Fe7W6 μ phase | DFT-r2SCAN | net moment 0.00 μB/atom
MgAmSi2O6 (space group C2/c) | DFT-r2SCAN | net moment 0.00 μB/atom
C8H10MnN12 (space group P-1) | r2SCAN+rVV10 | net moment 0.16 μB/atom
CoMn2Sn3 (space group Cmmm) | DFT-r2SCAN | net moment 1.34 μB/atom